DFT results

* TaRu2 in Pnma, (110) surface: r²SCAN WF 4.21 eV
* monoclinic MnZr2Se4 in C2/m, (100) slab: r²SCAN WF 3.31 eV
* orthorhombic Pd4Ag3 in Immm, (017) slab: r²SCAN WF 4.91 eV
* hexagonal HfZr in P-6m2, (11-22) slab: r²SCAN WF 3.60 eV
* orthorhombic Mn2Ir in Cmcm, (131) slab: r²SCAN WF 4.73 eV
* orthorhombic PdSi, (013) slab: r²SCAN WF 4.67 eV
* Hf3O in R-3c, (20-25) surface: r²SCAN WF 3.36 eV
* La6HfO12 in R-3, (10-11) surface: r²SCAN WF 4.51 eV
* tetragonal Ti4MoTe4 in I4/m, (210) slab: r2SCAN+rVV10 WF 3.83 eV
* tetragonal Ru3Si in P4/mmm, (001) slab: r²SCAN WF 4.66 eV
* tetragonal BaAuZn2Ge in I4mm, (110) slab: r²SCAN WF 3.24 eV
* orthorhombic Li4Sn3 in Immm, (110) slab: r²SCAN WF 3.84 eV
* orthorhombic Ca2CoO3 in Immm, (001) slab: r2SCAN+rVV10 WF 2.56 eV
* orthorhombic Pd5Al6 in Immm, (112) slab: r²SCAN WF 4.51 eV
* trigonal Hf3C2N in P-3m1, (10-13) slab: r²SCAN WF 3.41 eV
* Ti2TaSn in Cmcm, (001) surface: r²SCAN WF 4.40 eV
* orthorhombic Gd3Pt in Pnma, (110) slab: r²SCAN WF 3.29 eV
* triclinic Ta3Ni7 in P-1, (21-3) slab, ISPIN = 1: r2SCAN+rVV10 WF 4.89 eV
* Sr2CuMnO3S in P4/nmm, (102) surface: r²SCAN WF 3.38 eV
* orthorhombic Fe3Ni in Cmmm, (112) slab: r²SCAN WF 4.85 eV
* MnP-type NiSi in Pnma, (001) surface, no spin: r²SCAN WF 4.51 eV; vs observed: NiSi (Pnma): work function 4.82 eV
* orthorhombic AgCu2SbS4 in Pmn21, (120) slab: r²SCAN WF 5.40 eV
* tetragonal Ni2PtGa in P4/mmm, (212) slab: r²SCAN WF 4.66 eV
* Li6ZnGe2 in C2/m, (20-1) surface: r²SCAN WF 2.78 eV
* orthorhombic BiSb2Se4 in Cmcm, (001) slab: r2SCAN+rVV10 WF 4.19 eV
* orthorhombic Er4CdS2 in Cmcm, (130) slab: r²SCAN WF 3.27 eV
* hexagonal ThCo2Ga3 in P6/mmm, (11-20) slab: r²SCAN WF 4.12 eV
* Y2N in R-3m, (10-17) surface: r²SCAN WF 3.00 eV
* orthorhombic Pd2Ge in Pnma, (210) slab: r²SCAN WF 4.80 eV
* MgIr2 in P63/mmc, (10-12) surface: r²SCAN WF 4.53 eV
* YHfCoAs2 in P63mc, (10-10) surface, no spin: r²SCAN WF 4.08 eV
* ZrTa5C6 in C2/m, (131) surface: r²SCAN WF 3.39 eV